Compound	Space group	Functional	Remark	Enthalpy of formation [eV/atom]
Ni3AgCu2Al2	Pmmm	MACE-MPA-0 (machine-learned potential)	-	-0.27
Ti2CuAl4	R-3m	mBEEF	doubtful: it includes the strain energy of another functional's geometry	-0.14
Y3TiSn2N2	P3m1	PET-OMat-S (machine-learned potential)	-	-1.14
TaTiSi	P-62m	r2SCAN meta-GGA	-	-0.65
EuHg	R-3m	HSE06 hybrid DFT	doubtful: it includes the strain energy of another functional's geometry	-0.36
SrCuAsF	P4/nmm	PET-MAD-S 1.6 (machine-learned potential)	-	-1.97
Cu2TlIn5P4S4	I-42m	DFT (PBEsol)	-	-0.29
Pb5SnSe6	P-3m1	PET-OMAD-S (machine-learned potential)	-	-0.51
ordered Ca2Cu2Te0.5S0.5Se2	P-1	DFT (PBEsol)	-	-1.08
ZrCoSi3	Cmmm	r2SCAN meta-GGA	-	-0.63
Zr2GeC MAX phase	-	r²SCAN+SOC	-	-0.94
In5Al3As4Sb4	R3m	DFT-LDA	-	-0.19